Compound; Space group; Case; Method; Remark; Result
tetragonal Sr2Pd4ZnSi3 (strontium palladium zinc silicide); P-4m2; -; SevenNet-l3i5 (machine-learned potential); -; formation energy -0.70 eV/atom
tetragonal Fe-Ni compound Fe5Ni4; I4/mmm; manganese replacing iron (MnFe) (next to 4 Fe and 8 Ni), 1-in-15 replacement; PBEsol; -; "density of states within about 0.4 eV of the Fermi level 1.095 states/eV per atom; spin polarisation near the Fermi level -31.69 %; net spin moment of the cell 46.53 μB; largest spin moment on one atom 2.641 μB"
monoclinic Cs2Al2P2S; C2/m; (0 1 0) face, t_film = 9.9 Å; HSE06; -; surface energy 0.41 J/m2
cubic Pd-Pt-Sn compound PdPt3Sn8; Pm-3m; -; r2SCAN; doubtful; density of states within about 0.4 eV of the Fermi level 0.398 states/eV per atom
Ta2Mo2S5Se3; P3m1; Sb substituting for Ta (next to 3 S and 3 Se), 1 in 6; r2SCAN+D3(BJ); -; "lattice constant a 3.323 Å; lattice constant c 25.07 Å; mean distance from the doped site to its 6 nearest neighbours 2.689 Å; change in volume per atom 1.807 %"
trigonal Mn-Fe-Co compound Mn2Fe3Co; P3m1; ruthenium replacing cobalt (RuCo), 1-in-6 replacement; HISS; -; "density of states within about 0.4 eV of the Fermi level 0.227 states/eV per atom; spin polarisation near the Fermi level -13.89 %; net spin moment of the cell 101.9 μB; largest spin moment on one atom 3.717 μB"
tetragonal Ba2MgAu4Si3 (barium magnesium gold silicide); P-4m2; -; HLE17; -; density of states within about 0.4 eV of the Fermi level 0.423 states/eV per atom
tetragonal CrFe2AlC (chromium iron aluminum carbide); P4/mmm; cobalt replacing iron (CoFe), 1-in-12 replacement; HSE06; doubtful: the cell isn't fully relaxed; "density of states within about 0.4 eV of the Fermi level 0.285 states/eV per atom; spin polarisation near the Fermi level -8.57 %; net spin moment of the cell 42.22 μB; largest spin moment on one atom 2.845 μB"
trigonal Hf3Zr3RhSb2 (hafnium zirconium rhodium antimonide); P31m; scandium replacing hafnium (ScHf), 1-in-9 replacement; SCAN+rVV10; doubtful: it includes the strain energy of another functional's geometry; substitution energy -0.05 eV
triclinic SnZnO2 (tin zinc oxide); P-1; (0 0 1) face, t_film = 4.4 Å; PBEsol; -; electron affinity 3.16 eV
trigonal Bi2SbSe3; P-3m1; arsenic replacing bismuth (AsBi) (site 2 of 2), 1-in-12 replacement; PET-OMAD-S+D3(BJ) (machine-learned potential); -; substitution energy 0.76 eV
trigonal Ru-Ni compound Ru5Ni3; P3m1; (11-20) face, t_film = 5.3 Å; r2SCAN; doubtful; net magnetic moment 0.54 μB/atom